Calculated properties

Q: What does DFT-r2SCAN give for intermetallic Pd2PtAu (R-3m)?
A: The energy of formation is 0.0 eV per atom.

Task: estimate the DFT-r2SCAN result for Lu3PtAg2Al3 (P-62m).
Answer: energy of formation -0.7 eV per atom

Task: estimate the r2SCAN+U result for MnPtF6 (manganese platinum fluoride) (R-3).
Answer: energy of formation -2.1 eV per atom

Task: estimate the r2SCAN+rVV10 result for Cu2SnBr2F4 (I4/mmm).
Answer: energy of formation -1.6 eV per atom

Task: estimate the DFT-r2SCAN result for CsMgSb (P63/mmc).
Answer: energy of formation -0.6 eV per atom

Task: estimate the DFT-PBE result for CsCuMn2S3 (Fmmm).
Answer: energy of formation -0.8 eV per atom

Q: What does DFT-r2SCAN give for Mn3O(CN2)2 (R-3m)?
A: The energy of formation is -0.6 eV per atom.

Q: What does r2SCAN+U give for Ba3Fe2TeO9 (P63mc)?
A: The energy of formation is -2.3 eV per atom.

Q: What does HSEsol give for vacancy-ordered double perovskite Cs2PdBr6?
A: The energy of formation is -1.1 eV per atom.

Task: estimate the DFT-r2SCAN result for Rh7B3 (P63mc).
Answer: energy of formation -0.3 eV per atom

Task: estimate the r2SCAN+U result for Sr2MnTeO6 (R-3).
Answer: energy of formation -2.4 eV per atom

Q: What does r2SCAN+U give for Mn4O5 (manganese oxide) (P21/m)?
A: The energy of formation is -2.0 eV per atom.

Q: What does DFT-PBE give for BaSb (barium antimonide) (Pnma)?
A: The energy of formation is -0.9 eV per atom.

Q: What does DFT-r2SCAN give for NaZn4SbAs2 (R-3m)?
A: The energy of formation is -0.3 eV per atom.

Task: estimate the r2SCAN+U result for Li3Fe(PO4)2 (C2/m).
Answer: energy of formation -2.4 eV per atom

Task: estimate the DFT-r2SCAN result for intermetallic Li2MgPb (Fm-3m).
Answer: energy of formation -0.3 eV per atom